Calculated properties

| formula | space group | method | E_form [eV per atom] |
|---|---|---|---|
| ordered Sc0.25Ga0.5Al0.25N | Cmmm, No. 65 | PET-OMAD-S (machine-learned potential) | -0.93 |
| CsSnF3 (cesium trifluorostannate) | Pm-3m, No. 221 | PET-MAD-S 1.6 (machine-learned potential) | -2.62 |
| Ge11Pb | P3m1, No. 156 | PET-OMAD-S (machine-learned potential) | 0.08 |
| AlAsB3N3 | P3m1, No. 156 | PBE+D3(BJ) | -0.08 |